DFT results

## gaseous BHFCl⁻, doublet, anion of: chlorofluoroborane
ωB97X-D3(BJ) results
remark: the ion is at best metastable
Hirshfeld charge on the B atom: -0.22 e
Hirshfeld charge on the H atom: -0.14 e
Hirshfeld charge on the F atom: -0.27 e
Hirshfeld charge on the Cl atom: -0.36 e
Hirshfeld spin population on the B atom: 0.74
Hirshfeld spin population on the H atom: 0.07

## substitutional Ti on Sc sites at the Σ5 (210)[001] STGB in L1₂ Al3Sc, solute coverage 2.68 atoms/nm²
LAK + Landauer transport results
remark: the same calculation in r2SCAN missed its lab check on pure metals' clean boundaries; may not be converged
specific resistance added to the clean boundary's: 0.11 fΩ m²
specific resistance: 1.67 fΩ m²
mean electron reflection probability: 49.0 %
Landauer conductance per area: 0.2927 ×10¹⁵ S/m²

## AlF2* on Ir(111)
rev-vdW-DF2 results
net Bader charge on the adsorbate: 0.65 e
work function change on adsorption (one adsorbate per 1.03 nm²): 0.58 eV
highest harmonic wavenumber of the adsorbate: 831 cm-1

## β-Si3N4(0001) with 6.0 × 10¹⁴ cm⁻² OH and 6.0 × 10¹⁴ cm⁻² NH, bis(tert-butylimido)bis(dimethylamido)molybdenum adsorbed, at a gas pressure of 10 Pa, in a 1.50 nm² simulation cell
transition-state theory on r2SCAN+rVV10 results
remark: not checked against measurements; the slab has a lower form
log10 of the equilibrium fractional coverage by the intact molecule, ignoring reactions (250 °C): -6.3